DFT results

P-6m2 ZrTe(10-10) on F-43m ZnS(110), fit 2; r2SCAN+rVV10 (remark: this method failed a lab check: work of separation); work of separation: 0.362 J/m2
MgSc3O [Pm-3m], partner: Mg(0001); r2SCAN meta-GGA; r2SCAN work of adhesion to Mg(0001): 1.97 J/m2; r2SCAN wetting ratio with Mg(0001): 1.61
zinc-blende BN(110) with a body-centered cubic W(110) overlayer; r2SCAN+rVV10; shortest interatomic distance across the interface: 2.10 Å; interface dipole potential step ΔV: -0.304 eV
CuInS2(110) on top of Si3Ge(112) [diamond structure (110)]; r2SCAN+rVV10 with HSE06 band edges; VBO (CuInS2 relative to Si3Ge): -0.760 eV; CBO (CuInS2 relative to Si3Ge): -0.397 eV